r2SCAN+U predicts that NiFeTa$_4$O$_{12}$ (space group Cmmm) (at 300 K) has a median mean free path of heat carriers of 20 nm, a median v$_g$ (heat carriers) of 2.6 km/s and a median phonon lifetime (heat-carrying modes) of 6.7 ps. r2SCAN predicts that Y$_4$C$_3$ (space group I-43d) (at 300 K) has a median mean free path of heat carriers of 5.8 nm, a median v$_g$ (heat carriers) of 2.3 km/s and a median phonon lifetime (heat-carrying modes) of 2.6 ps. r2SCAN gives InGeNbO$_6$ (space group P4$_2$nm) (at 300 K) a median mean free path of heat carriers of 46 nm, a median v$_g$ (heat carriers) of 3.5 km/s and a median phonon lifetime (heat-carrying modes) of 11 ps. r2SCAN+rVV10 gives Cd4Se3S (space group Pmn21) (at 300 K) a median mean free path of heat carriers of 130 nm, a median v$_g$ (heat carriers) of 1.5 km/s and a median phonon lifetime (heat-carrying modes) of 85 ps. r2SCAN gives Hf7ZrO16 (space group P1) (at 300 K) a median mean free path of heat carriers of 62 nm, a median v$_g$ (heat carriers) of 3.1 km/s and a median phonon lifetime (heat-carrying modes) of 17 ps. r2SCAN gives Y$_2$VO$_4$(PO$_4$) (space group I-4m2) (at 600 K) a median mean free path of heat carriers of 14 nm, a median v$_g$ (heat carriers) of 3.6 km/s and a median phonon lifetime (heat-carrying modes) of 3.5 ps. r2SCAN+rVV10 gives Bi$_2$Se$_2$S (space group R3m) (at 300 K) a median mean free path of heat carriers of 34 nm, a median v$_g$ (heat carriers) of 1.5 km/s and a median phonon lifetime (heat-carrying modes) of 20 ps. r2SCAN+U gives rutile NiF$_2$ (at 600 K) a median mean free path of heat carriers of 9.6 nm, a median v$_g$ (heat carriers) of 3.0 km/s and a median phonon lifetime (heat-carrying modes) of 2.9 ps. r2SCAN+rVV10 predicts that GaGeTe (space group R-3m) (at 300 K) has a median mean free path of heat carriers of 110 nm, a median v$_g$ (heat carriers) of 1.9 km/s and a median phonon lifetime (heat-carrying modes) of 55 ps. r2SCAN predicts that m-Ni$_4$B$_3$ (at 600 K) has a median mean free path of heat carriers of 8.9 nm, a median v$_g$ (heat carriers) of 3.2 km/s and a median phonon lifetime (heat-carrying modes) of 2.6 ps. r2SCAN+U gives perovskite KCoF$_3$ (at 300 K) a median mean free path of heat carriers of 2.6 nm, a median v$_g$ (heat carriers) of 2.9 km/s and a median phonon lifetime (heat-carrying modes) of 0.93 ps. r2SCAN predicts that YBiO$_3$ (space group R-3) (at 300 K) has a median mean free path of heat carriers of 28 nm, a median v$_g$ (heat carriers) of 2.2 km/s and a median phonon lifetime (heat-carrying modes) of 13 ps.